First-principles data

DFT (r2SCAN) run on amorphous InGaZnO4 of low density (5.24 g/cm³), Zn atom (bonded to 4 O; 2.57 Å from the defect) at interstitial H (charge +1; as a hydroxyl; nearest metals Ga at 2.3 Å, Zn at 2.6 Å, Zn at 2.8 Å, Ga at 3.3 Å and In at 3.5 Å) (remark: such values missed their lab check; a learned potential made the glass) finished: quadrupole coupling C_Q of ⁶⁷Zn = 13.0 MHz, field-gradient asymmetry η = 0.64